First-principles data

- melt-quenched amorphous InGaZnO₄ (quench rate 270 K/ps), O atom (of a hydroxyl; neighbours Ga at 2.05 Å (which has 5 O), Ga at 2.10 Å (5 O), Zn at 2.18 Å (4 O); H at 0.966 Å; 0.97 Å from the defect) at interstitial H (charge -1; as a hydroxyl; nearest metals Ga at 2.5 Å, Ga at 2.6 Å, Zn at 2.6 Å, Ga at 2.8 Å and Zn at 2.9 Å): LAK on r2SCAN geometries (remark: such values missed their lab check; a learned potential made the glass; it may ionize in a larger cell; metals trap two of the electrons, and in HSE06 such forms are almost never as stable as charge +1) C_Q (e²qQ/h) of ¹⁷O -7.09 MHz, η_Q 0.52